| Compound | Symmetry | Functional | Shear modulus G [GPa] | Young modulus [GPa] |
|---|---|---|---|---|
| LaPd₄Sn₁₂ | Im3̄, cubic | DFT-PBEsol | 17 | 47 |
| wurtzite-stannite Li₂CdGeS₄ | - | r²SCAN+rVV10 | 18 | 47 |
| CdMn₂Cl₆ | P3̄1m, trigonal | r²SCAN+U+rVV10 | 12 | 31 |
| Y₂Ge | P6̄2m, hexagonal | DFT (r2SCAN) | 44 | 108 |